With rev-vdW-DF2, we obtain for solid Ga(C9H15O2)3 (C9H15O2 has SMILES CCCCC(C(C)=O)=C(C)[O-]) (molecular solid, P-1, 2 f.u. per primitive cell, assumed isostructural with the cobalt analogue) a mean Ga-O bond length of 1.969 Å, a shortest intermolecular O-H contact of 2.33 Å, a shortest intermolecular H-H contact of 2.14 Å and a shortest intermolecular C-C contact of 3.33 Å.